DFT results

Calculations on HfO$_{2}$:Sc with a 3-fold V$_{O}$ beside the dopant (Δμ(O) = −1 eV) with VASP (PBEsol, Makov-Payne) yield a first-electron lattice relaxation energy E$_{rel}$ of 1.04 eV, an E$_{opt}$ of the first trapped electron of 2.15 eV and a binding energy (BE) of 0.920 eV.